Simulation summary

tetragonal Zr$_2$HfO$_6$ (space group No. 139) was studied in SevenNet-0 (machine-learned potential), where its E$_{form}$ equals -3.38 eV per atom. Within HSE06, trigonal Al$_2$InP$_3$ (space group No. 156) (cell parameters taken from InAl$_2$As$_3$) is found to have a computed smallest direct gap of 2.084 eV.